[HSE06 on r²SCAN geometries] low-density a-InGaZnO₄ (ρ = 4.75 g/cm³), O atom (bonded to 1 Ga and 2 Zn at 1.80 to 1.89 Å), defect-free quenched configuration #8 (remark: such values missed their lab check; a learned potential made the glass): NQCC C_Q for ¹⁷O = 3.76 MHz